{"formula": "wurtzite aluminum antimonide", "sg": "P63mc, no. 186", "case": "biaxial ε_∥ = -0.5%, (0001) plane", "xc": "PBE", "(0001) out-of-plane strain [%]": 0.223}
{"formula": "HgTe2Zn", "sg": "R3m, no. 160", "case": "biaxial ε_∥ = -2%, (0001) plane", "xc": "PBE", "(0001) out-of-plane strain [%]": 1.374}
{"formula": "Hf7O16Sr2", "sg": "R-3, no. 148", "case": "biaxial ε_∥ = -0.75%, (0001) plane", "xc": "PBE", "(0001) out-of-plane strain [%]": 0.568}
{"formula": "MoS8W3", "sg": "R3m, no. 160", "case": "biaxial ε_∥ = -1.5%, (0001) plane", "xc": "PBE+D3(BJ)", "(0001) out-of-plane strain [%]": 0.760}
{"formula": "AgCuBr2", "sg": "P3m1", "case": "+1.5% biaxial strain in the (0001) plane", "xc": "PBE", "(0001) out-of-plane strain [%]": -1.410}
{"formula": "NiAs-type BaO", "sg": "P63/mmc", "case": "-0.5% biaxial strain in the (0001) plane", "xc": "PBE", "(0001) out-of-plane strain [%]": 0.187}
{"formula": "AlBNP", "sg": "P-6m2, no. 187", "case": "biaxial ε_∥ = +2%, (0001) plane", "xc": "PBE+D3(BJ)", "(0001) out-of-plane strain [%]": -0.085}
{"formula": "Bi2Te3 (bismuth telluride)", "sg": "R-3m, no. 166", "case": "biaxial ε_∥ = -2%, (0001) plane", "xc": "PBE+D3(BJ)", "(0001) out-of-plane strain [%]": 2.209}
{"formula": "As3PPb6", "sg": "R-3m, no. 166", "case": "biaxial ε_∥ = +1.5%, (0001) plane", "xc": "PBEsol", "(0001) out-of-plane strain [%]": -1.915}
{"formula": "ZnS (zinc sulfide)", "sg": "P63mc, no. 186", "case": "biaxial ε_∥ = +2%, (0001) plane", "xc": "PBEsol", "(0001) out-of-plane strain [%]": -1.217}
{"formula": "AlGaN2", "sg": "P3m1, no. 156", "case": "biaxial ε_∥ = -1.5%, (0001) plane", "xc": "PBEsol", "(0001) out-of-plane strain [%]": 0.779}
{"formula": "MoNbSe4", "sg": "P-6m2, no. 187", "case": "biaxial ε_∥ = +0.75%, (0001) plane", "xc": "rev-vdW-DF2", "(0001) out-of-plane strain [%]": -0.317}
{"formula": "Co3GeRuSi3", "sg": "R3, no. 146", "case": "biaxial ε_∥ = +0.75%, (0001) plane", "xc": "PBEsol", "(0001) out-of-plane strain [%]": -0.616}
{"formula": "Ti3Co3Si2Ge", "sg": "P-6", "case": "-2% biaxial strain in the (0001) plane", "xc": "PBE", "(0001) out-of-plane strain [%]": 1.931}
{"formula": "C2GeTi3 MAX phase", "case": "biaxial ε_∥ = +0.75%, (0001) plane", "xc": "PBEsol", "(0001) out-of-plane strain [%]": -0.418}
{"formula": "WMoSe4", "sg": "P-6m2", "case": "+1.5% biaxial strain in the (0001) plane", "xc": "PBE+D3(BJ)", "(0001) out-of-plane strain [%]": -0.580}
{"formula": "GaAlAs2", "sg": "P3m1", "case": "-1.6% biaxial strain in the (0001) plane", "xc": "PBEsol", "(0001) out-of-plane strain [%]": 0.762}
{"formula": "TiTaNb2N4", "sg": "P3m1", "case": "-3% biaxial strain in the (0001) plane", "xc": "r²SCAN", "(0001) out-of-plane strain [%]": 1.442}
{"formula": "Sb2Te3", "sg": "R-3m", "case": "-1.5% biaxial strain in the (0001) plane", "xc": "PBE+D3(BJ)", "(0001) out-of-plane strain [%]": 1.614}
{"formula": "Pt2Se4Te2V", "sg": "P-3m1, no. 164", "case": "biaxial ε_∥ = +2%, (0001) plane", "xc": "PBE+D3(BJ)", "(0001) out-of-plane strain [%]": -2.435}
{"formula": "Nb2AlC MAX phase", "sg": "P63/mmc", "case": "+1.5% biaxial strain in the (0001) plane", "xc": "PBE", "(0001) out-of-plane strain [%]": -1.173}
{"formula": "Ga2TeSe", "sg": "P3m1", "case": "+0.8% biaxial strain in the (0001) plane", "xc": "r2SCAN+D3(BJ)", "(0001) out-of-plane strain [%]": -0.558}
{"formula": "Al4CN3Ti8", "sg": "P-3m1, no. 164", "case": "biaxial ε_∥ = +1%, (0001) plane", "xc": "r²SCAN", "(0001) out-of-plane strain [%]": -0.597}
{"formula": "Ge7Sn", "sg": "R3m, no. 160", "case": "biaxial ε_∥ = -1.5%, (0001) plane", "xc": "PBEsol", "(0001) out-of-plane strain [%]": 0.734}